Task: estimate the rev-vdW-DF2 result for the band of the Si-N stretch of NH2 bonded to Si (mixed with the motion of the slab's own bonds; antisymmetric Si-N stretch of NH bonded to two Si; 3 modes per cell) on amorphous Si2N2O surface terminated with 1.7 NH2, 3.4 OH and 3.4 NH groups per nm² (1.2 nm² surface cell) (remark: such values missed their lab check in r2SCAN+rVV10; one small patch, and a learned potential made the glass).
Answer: harmonic band position averaged over modes with intensities as weights 857 cm^-1